Simulation summary

| Formula | Symmetry | Case | Theory | Result |
|---|---|---|---|---|
| monoclinic lanthanum yttrium chloride (LaY5Cl6) | Cm, #8 | - | rVV10 | mean bond length at the Y site for 3-fold coordination 2.786 Å; mean bond length at the La site for 3-fold coordination 2.946 Å |
| hexagonal Sc4SnC2Sb | P-6m2, #187 | - | DFT-LDA | DOS within ~0.2 eV of EF 0.362 states/eV per atom |
| trigonal barium hafnium zirconium oxide (Ba3HfZr2O9) | P-3m1, #164 | [0001]–[11-20] shear strain: +2.25% | GW (G0W0@r2SCAN) | calculated minimum vertical band gap 5.063 eV |
| MgZnSi2P4 | Cm | - | vdW-DF2 | E_form -0.42 eV/atom |